Calculated properties

Formula; Space group; System; experiment; Theory; Remark; Result
Hf3C2Sb; P6_3/mmc; -1.5% biaxial strain in the (0001) plane; -; DFT (r2SCAN); -; atomic volume 15.3 A^3/atom
AgGa6Sn; Cmmm; Cmmm order; -; MACE-MPA-0 (machine-learned potential); -; formation energy per atom 0.03 eV/atom
InNbO4; P2/c; +0.5% uniaxial strain along [010]; -; evGW@r2SCAN; -; "optical absorption threshold at 10 per micron 5.796 eV; optical reflectance for 589 nm light 12.53 %; RI at 589 nm 2.096; optical constant k at λ = 589 nm 0.000; RI at 193 nm 3.205; optical constant k at λ = 193 nm 0.799"
Nb2WReS8; Pmm2; Pmm2 order with 57% unlike pairs; -; r2SCAN+rVV10; -; "lattice parameter along the a axis 3.228 angstrom; unit-cell parameter b 12.31 angstrom; c-axis length 5.603 angstrom; ρ_calc 6.059 g/cc; mean nearest-neighbour distance 2.410 angstrom"
Co2Fe2Ni3; Cm; -; -; EAM (force field); -; incompressibility 158 GPa
Al7As4Sb3; R3; +2.4% uniaxial strain along [0001], other dimensions held; -; DFT-PBEsol; -; conduction-band effective mass 0.32 m_e
GaTaO4 (gallium tantalate); Cmmm; -; -; DFT (r2SCAN); -; atomic volume 10.9 A^3/atom
NbWO4; Cmmm; -; -; LAK; doubtful: it includes the strain energy of another functional's geometry; formation energy per atom -2.41 eV/atom
In3NbP2Cl2; Fmm2; -; -; MS2; -; density of states within about 0.2 eV of the Fermi energy 0.107 states/eV per atom
MnAu9Pt2; P4/mmm; -; -; DFT-PBEsol; -; atomic volume 16.4 A^3/atom
LiGe2P3; Imm2; -; -; PET-OMAD-S (machine-learned potential); -; formation energy per atom -0.16 eV/atom
Hf2Sn; P63/mmc; -; -; DFT (LDA); -; formation energy per atom -0.37 eV/atom
YGeTaO6; P312; -; -; DFT-PBEsol; -; calculated band-gap energy 3.39 eV
Hf3ZrO8; I-42m; +2% biaxial strain in the (001) plane; -; DFT-PBEsol; doubtful: two programs disagree under PBEsol; lowest zone-centre optic mode frequency (negative when imaginary) -27.23 1/cm
KAuCdS2; P2/c; on the lattice of KAuCdSe2; -; DFT-PBEsol; -; ΘD (elastic) 125.6 K
Cs2Hg2Br2I3Cl; Pm; -1.6% uniaxial strain along [001]; -; hybrid DFT (HSE06); doubtful: it relaxed to a cell whose proportions differ from the given one's by over 8%; "calculated direct band gap 3.432 eV; directional harmonic mean hole mass ⟨1/mh*⟩⁻¹ 1.864 m_e; strain energy 0.173 meV/atom; axial stress under uniaxial loading (tensile positive) -0.052 GPa"
Mg3Zn3S4Se2; P3m1; -; -; DFT-PBEsol; -; atomic volume 22.0 A^3/atom
Nb3Sb; Pm-3n; -; -; DFT-PBEsol; doubtful: the average over energy may be far from the value at the Fermi level itself, and can even change the other way; density of states within about 0.2 eV of the Fermi energy 0.583 states/eV per atom
cubic double perovskite strontium aluminum tantalate; -; -; -; DFT (r2SCAN); -; formation energy per atom -3.41 eV/atom
Al2InGa5As7Sb; Pm; +1% uniaxial strain along [001], other dimensions held; -; DFT (r2SCAN); -; "mean nearest-neighbour distance 2.489 angstrom; shortest center-to-vertex distance in the Ga coordination polyhedron 2.450 angstrom; maximum first-shell bond length around gallium 2.525 angstrom"
NaCaSbCl6; P312; -; -; DFT-PBEsol; -; "G_Hill 7.40 GPa; isotropic Young's modulus in the Voigt–Reuss–Hill (VRH) scheme 19.59 GPa; single-crystal elastic constant C11 35.25 GPa; single-crystal elastic constant C12 19.42 GPa; single-crystal elastic constant C13 12.10 GPa"
Rb3NiH6; Fm-3m; -; -; PBEsol+SOC; -; calculated band-gap energy 0.00 eV
YB6; Pm-3m; +2% biaxial strain in the (110) plane; -; HSE12s; -; density of states within about 0.2 eV of the Fermi energy 0.110 states/eV per atom
Ag2CdSnSe2Te2; Fmm2; -; -; OFR2; -; calculated band-gap energy 0.00 eV
KAlSe2; I-42d; -; -; PET-OMAD-S (machine-learned potential); -; atomic volume 28.2 A^3/atom
MgCu2-type lanthanum dialuminide; -; -; band gap = 0 eV (a metal, no gap); DFT-PBEsol; -; calculated band-gap energy 0.00 eV
Ge4SeTe3; Cm; -; -; DFT-PBEsol; -; "directional harmonic mean hole mass ⟨1/mh*⟩⁻¹ 0.130 m_e; G_Hill 33.46 GPa; isotropic Young's modulus in the Voigt–Reuss–Hill (VRH) scheme 80.52 GPa; Poisson's ratio νH in the Hill approximation 0.203; longitudinal sound speed in the polycrystalline material 3.790 km/s"
Zn2SnSiO6; R3; -; -; SevenNet-0 (machine-learned potential); -; atomic volume 10.2 A^3/atom
RhSn; Pm-3m; -; -; DFT-PBEsol; -; "density of states within about 0.2 eV of the Fermi energy 0.862 states/eV per atom; mean Fermi velocity ⟨vF⟩ 4.330 10⁵ m/s; relative total energy (P213 phase taken as zero) 146.6 meV/atom"
Y4SSe5; C2/m; on the lattice of Sc4SSe5; -; EV93; -; density of states within about 0.2 eV of the Fermi energy 0.118 states/eV per atom
Hf4BP3; Pm-3m; at 6 GPa; -; MS1; -; density of states within about 0.2 eV of the Fermi energy 0.332 states/eV per atom
C34H16; P21/c; -2.25% biaxial strain in the (001) plane, other dimensions held; -; PBEsol+D3(BJ); -; conduction-band effective mass 1.26 m_e